Simulation summary

When Mo2Fe (space group Fmmm) is calculated with PBE, the spin polarisation near the Fermi level is 4.44 % and the largest spin moment on one atom is 2.207 μB.
We ran LDA on the (11-20) surface of Na2PdC2 (space group P-3m1) (8.9 Å film) and found that its ionization energy is 4.0 eV.
When ordered ZnSe0.5Te0.5 (space group Pm, no. 6) is calculated with PBEsol, the lattice constant a is 7.165 Å, the lattice constant b is 4.148 Å and the lattice constant c is 10.12 Å.
When the (100) surface of Mg4CdS5 (space group I-4m2) (6.0 Å film) is calculated with PBEsol, the ionization energy is 6.0 eV.
When the (110) face of half-Heusler ScNiSb (19.2 Å slab) is calculated with LDA, the ionization energy is 3.9 eV.
We ran r2SCAN on the (010) surface of Ge2Sb2Te5 (space group Cm) (6.0 Å film) and found that its electron affinity is 3.8 eV.
We ran PET-OMat-S (machine-learned potential) on a neutral platinum monovacancy (4-fold site) in NaPt2Se3 (space group P6_3mc, no. 186) (relative to the pure elements, supercell of 24 atoms) and found that its defect formation energy is 1.6 eV.
When a lead-for-gallium substitution in zinc-blende gallium antimonide (space group F-43m, no. 216) (substituted fraction x = 1/16) is calculated with PET-MAD-S 1.6+D3(BJ) (machine-learned potential), the substitution energy is 1.1 eV.
When a neutral tantalum monovacancy in TaNb2C3 (space group P2/m, no. 10) (supercell of 24 atoms) is calculated with r2SCAN, the density of states within about 0.4 eV of the Fermi level is 0.299 states/eV per atom.
We ran PBE+D3(BJ) on ordered HfS0.5SeTe0.5 (space group Pm, no. 6) and found that its mean spacing of the layers is 6.288 Å.
When GeSnSiN4 (space group I212121) is calculated with LDA, the energy of formation is -0.6 eV/atom.
When a zinc-for-copper substitution in wurtzite cuprous iodide (substituted fraction x = 1/18) is calculated with LAK, the largest spin moment on one atom is 0.316 μB.